Calculated properties

crystal; system; theory; initial-state Bader charge of C (no core hole) [e]; Bader charge on C in the core-hole state, including the charge of the hole [e]; ΔN_Bader of the adsorbate (core-hole state minus ground state, overestimates charge transfer); highest minus lowest initial-state C 1s core-level shift (CLS) among like atoms [eV]
α-cristobalite SiO2(101) with 4.9 Q³ silanols/nm²; "C atom (in a molecule with no bond to the surface; bonded to H and 2 C; one of 5 alike) of intact adsorbed PhSH, surface coverage 0.61 nm⁻²"; r2SCAN on r2SCAN+rVV10 geometries; -0.01; -1.22; 0.07; 0.30